We ran DFT (PBEsol) on the (110) gallium niobate surface (I41md, #109) (7.0 Å film) and found that its ionisation energy is 7.9 eV.